Calculated properties

Q: What does DFT-HSE06 give for K substituting for Sr (next to 12 Al, 3 Ca and 1 Sr) in Sr3CaAl8 in R3m (1 in 12)?
A: The density of states within about 0.4 eV of the Fermi level is 0.456 states/eV per atom.

Q: What does DFT-PBEsol give for the (10-10) surface of SrAu4CuGa2 in R-3m (6.3 Å film)?
A: The density of states within about 0.2 eV of the Fermi level is 0.431 states/eV per atom.

Q: What does DFT-PBEsol give for a (010) slab of BaCuBiTe3 in #11 (film thickness 8.8 Å)?
A: The surface energy is 0.35 J/m2.

Task: estimate the DFT-HSE06 result for a 2D sheet of 14H polytype of PbI2 (1L).
Answer: ionization potential 6.90 eV

Q: What does DFT-PBEsol give for neutral Zn on the Al site in Zn2CrAl3O8 in #166 (28-site supercell, all Δμ = 0 relative to the elemental phases)?
A: The formation energy is 4.73 eV.

Task: estimate the DFT (LDA) result for I substituting for Cl in Sr2HFCl2 in P-4m2 (1 in 16) (remark: doubtful: it includes the strain energy of another functional's geometry).
Answer: substitution energy 1.51 eV

Task: estimate the PET-OMat-S (machine-learned potential) result for CuV2O6 in #2.
Answer: volume 13.7 Å³/atom

Task: estimate the DFT-r2SCAN result for neutral Sc on the Pt site in BaSc2Pt2 in #139 (cell size N_atoms = 25).
Answer: mean outward shift of the defect site's first shell of neighbours 0.103 Å and largest shift of a host atom 0.291 Å

Q: What does r2SCAN+D3(BJ) give for a (100) slab of Y2Cu2O5 in #12 (film thickness 11.5 Å)?
A: The computed band gap is 0.00 eV.

Q: What does DFT-r2SCAN give for a (110) slab of Heusler CeCu2In (film thickness 4.7 Å) (remark: doubtful: it includes the strain energy of another functional's geometry)?
A: The surface energy is 1.19 J/m2.

Q: What does DFT-PBEsol give for a (001) slab of NiV2O6 in #15 (film thickness 8.0 Å)?
A: The electron affinity is 6.73 eV.

Task: estimate the DFT-HSE06 result for Bi substituting for S (4-fold site) in AgAlS2 in P3m1 (5.56% Bi).
Answer: computed widest gap near the Fermi level 0.709 eV, computed gap between filled and empty levels 0.000 eV and largest spin moment on one atom 0.306 μB
Measurements on undoped AgAlS2 (chalcopyrite, I-42d) find a band gap of 3.13 eV.